B19 TiPt (Pmma, #51), (100) face, 6.9 Å thick layer / PBE / average nearest-neighbor distance 2.691 Å / slab thickness between the outermost nuclei 4.703 Å / minimum interatomic distance 2.653 Å
epsilon-TiH2 (I4/mmm), O substituting for H, 6.25% O / LDA / DOS within ~0.4 eV of EF 0.417 states/eV per atom
rhombohedral Ti3Nb3Bi2 (R32, #155), (10-10) face, 10.8 Å thick layer / SevenNet-0 (machine-learned potential) / specific surface energy 1.29 J/m²
monoclinic Fe2Ni3 (C2/m, #12), (100) face, 3.5 Å thick layer / LDA / work function 5.04 eV
tetragonal Al5P3Sb2 (I-4m2, #119), (100) face, 4.1 Å thick layer / PBEsol / ionization energy 4.97 eV
orthorhombic InAlAs2 (Ima2, #46), neutral antisite Al on the As sublattice (next to 1 Al and 3 In), 32 atoms/cell / PBE (remark: doubtful: the moment doesn't fit the electron count, so bands are partly filled on this k-mesh) / net μ_spin per cell 0.563 μ_B / largest atomic spin magnetic moment 0.059 μ_B
cubic Ni2GaAl (Fm-3m, #225), (110) face, 6.1 Å thick layer / r2SCAN / average nearest-neighbor distance 2.437 Å / slab thickness between the outermost nuclei 4.321 Å / minimum interatomic distance 2.384 Å
monoclinic Al4P3As (Pm, #6), neutral missing As atom (site 1 of 2), 32-atom supercell, referenced to the pure elements / PBEsol / ΔEf 3.89 eV